[r²SCAN+rVV10] bare (0001) surface of α-Al2O3, reaction SiMe3Cl → SiMe3* + Cl* (dissociative adsorption), in-plane supercell area 1.37 nm² (remark: this method missed its lab check on barriers): activation barrier (from the adsorbed state) = 1.28 eV, transition-state energy (relative to the separated reactants) = 0.16 eV, reverse barrier = 1.95 eV
[r²SCAN on r²SCAN+rVV10 geometries] a free-standing (100) film of 6 cation layers cut from antipolar orthorhombic (Pbca) ZrO2, indexed on a 10.1 × 5.3 × 5.1 Å cell, with 1 NH3 taken up on each face per 27 Å² cell (remark: not checked against measurements): surface energy (mean of both faces, relative to the crystal and free NH3 at 0 K) = 1.03 J/m², energy relative to the bulk monoclinic (P21/c) phase and free NH3 at 0 K = 326.0 meV per cation, energy of the crystal that it was cut from relative to the bulk monoclinic (P21/c) phase = 39.8 meV per cation, energy change from the bare film (per NH3 taken up, negative if favorable) = -1.420 eV
[transition-state theory on r²SCAN+rVV10] clean (100) surface of TiN, MoCl5 adsorbed on a full inhibitor layer of hexanethiol (bound by HexSH → C6H13S* + ½ H2; 5.6 per nm²), less one molecule per cell,, in-plane cell area 1.78 nm² (remark: not checked against measurements; the adsorbed precursor is ionized, so this holds only at about one per cell; with estimated vibrations): Arrhenius activation energy of molecular desorption (400 °C) = 1.08 eV, log10 of the prefactor of molecular desorption in s⁻¹ (400 °C) = 16.8, log10 of the rate constant of molecular desorption in s⁻¹ (250 °C) = 6.4, log10 of the rate constant of molecular desorption in s⁻¹ (400 °C) = 8.7, log10 of the rate constant of molecular desorption in s⁻¹ (550 °C) = 10.2
[r²SCAN ΔSCF on HSE06 geometries] amorphous Al2O3 on (-201) β-Ga2O3, Ga atom (bonded to 4 O at 1.83 to 1.87 Å; 5.2 Å into the β-Ga2O3 from the interface) in a stack (remark: atoms' shifts narrowly missed their lab check; one small model of the interface; the glass has partly ordered): core-level Ga 2p binding-energy shift (relative to the mean line inside the β-Ga2O3) = -0.09 eV
[ωB97M-V/SMD//B3LYP-D4] the aqueous cleavage of the Si-O bond of Si(OH)3-OSiH3 (a cluster model of SiO2) by HF2⁻, 2 further explicit waters, etchant at 1 mol/L, associative path (remark: this method missed its lab check): Gibbs energy barrier at 25 °C (largest rise from the reactants or any minimum reached first) = 40.6 kJ/mol, log10 of the Eyring rate per bond in s⁻¹ (25 °C, 1 mol/L of etchant) = 5.7, log10 of the second-order Eyring rate constant per bond in L mol⁻¹ s⁻¹ (25 °C, dilute limit) = 5.7
[CCSD(T)//ωB97X-D3(BJ)] gas-phase dissociative electron attachment e⁻ + TeMeBr → TeBr⁻ + CH3 (remark: not checked against measurements): thermochemical threshold energy at 0 K = -0.18 eV
[transition-state theory on optB88-vdW//r²SCAN+rVV10] adsorbate-free Si0.5Ge0.5(100) with p(2×2) dimer buckling, PCl3 adsorbed, in-plane cell area 1.22 nm² (remark: not checked against measurements; one random arrangement of the alloy): Arrhenius activation energy of molecular desorption (250 °C) = 0.81 eV, log10 of the rate constant of molecular desorption in s⁻¹ (150 °C) = 7.2, log10 of the rate constant of molecular desorption in s⁻¹ (250 °C) = 9.1, log10 of the rate constant of molecular desorption in s⁻¹ (350 °C) = 10.3, log10 of the rate constant of molecular desorption in s⁻¹ (450 °C) = 11.2
[optB88-vdW//rev-vdW-DF2] Mo((CH3)3CNH)((CH3)3CN)(NH3) adsorbed on Mo/N-terminated β-Mo2N(001) (remark: the same calculation in rev-vdW-DF2 missed its lab check; the program warned about an electronic state): formation energy (against Mo(s), CH4(g), NH3(g) and H2(g)) = 2.07 eV